First-principles data

HSE06 hybrid DFT gives the (010) face of ScSbTe (Pnma, no. 62) (8.1 Å thin film) (remark: doubtful) a calculated VBM–CBM gap of 0.26 eV. WC gives La$_2$AuSi$_2$ (C2/m, no. 12) a formation energy of -0.79 eV per atom. HSE06 hybrid DFT gives the (010) surface of BaCu2Te2 (Pnma) (8.8 Å film) a valence band maximum below the vacuum level of 4.33 eV. HSE06 hybrid DFT gives a neutral Ga vacancy (next to 1 N) in Ga6NP5 (C222) (24-atom cell, from the pure elements) (remark: doubtful: it includes the strain energy of another functional's geometry) a ΔE$_f$ of 4.86 eV.